Q: What does r²SCAN give for intermetallic LaNb₆Sn₅ [#166]?
A: The bare plasma frequency ωpl is 1.90 eV, the root-mean-square Fermi velocity is 2.41 ×10⁵ m/s, the bulk resistivity × electron mean free path is 38.7 ×10⁻¹⁶ Ω m², the plasma frequency along the direction where it is lowest is 1.01 eV, the max. plasma freq. is 2.21 eV and the ρλ product along the best axis is 29.2 ×10⁻¹⁶ Ω m².

Task: estimate the r²SCAN result for intermetallic Sc₂HfCu₃ [#65].
Answer: minimum hafnium–copper bond distance d_min 2.73 Å and minimum scandium–copper bond distance d_min 2.80 Å

Q: What does r2SCAN+rVV10 give for K₂BiAlTe₄ (potassium bismuth aluminum telluride) [#121]?
A: The occupation n_5s per Te atom is 1.8, the occupied Te 5s band center relative to the valence band maximum is -10.68 eV, the occupation n_5p per Te atom is 4.6 and the occupied Te 5p band center relative to the valence band maximum is -2.15 eV.

Q: What does r2SCAN+rVV10 give for K₂AgIn₃Se₆ (potassium silver indium selenide) [#15]?
A: The occupation n_5p per In atom is 1.6, the occupation n_4p per Se atom is 4.7 and the occupied Se 4p band center relative to the valence band maximum is -1.89 eV.

Q: What does r2SCAN+rVV10 give for PuTe₃ (plutonium telluride) [#63]?
A: The absolute value of the spin moment μS at the Pu site (SOC included) is 4.73 μB and the total spin moment M_spin with spin–orbit coupling (SOC) is 4.79 μB per formula unit.

Task: estimate the r²SCAN result for Sr₂Ir₃O₉ (strontium iridium oxide) [#197].
Answer: calculated VBM–CBM gap 0.00 eV

Task: estimate the r²SCAN result for BaSrZr₂O₆ (barium strontium zirconium oxide) [#123].
Answer: atomic volume 14.6 Å3/atom

Q: What does r²SCAN give for intermetallic Ti₂PdPt₃ [#65]?
A: The minimum titanium–platinum bond distance d_min is 2.72 Å and the minimum palladium–platinum bond distance d_min is 2.76 Å.

Q: What does r2SCAN+rVV10 give for C₄₀H₁₈F₁₀O₈ [#2]?
A: The occupation n_2p per F atom is 5.0 and the occupied F 2p band center relative to the valence band maximum is -7.06 eV.

Q: What does r²SCAN give for Nb₅P₃ (niobium phosphide) [#62]?
A: The average Bader volume per Nb atom is 14.5 Å³ and the average Bader volume per P atom is 17.8 Å³.

Q: What does r2SCAN+rVV10 shifted to the HSE06 gap give for BaSc₂Te₄ (barium scandium telluride) [#62]?
A: The long-wavelength limit of the optical refractive index n∞ is 3.00, the high-frequency relative permittivity is 9.01, the refractive index at 589 nm is 3.80, the birefringence in the long-wavelength limit is 0.101, the birefringence at 589 nm is 0.425 and the optical absorption edge at 1 μm⁻¹ (direct transitions only) is 1.64 eV.

Q: What does r²SCAN give for Sc3ZrN4 [Cmmm]?
A: The avg. Bader charge (Sc) is 1.83 e, the avg. Bader charge (Zr) is 2.17 e and the avg. Bader charge (N) is -1.92 e.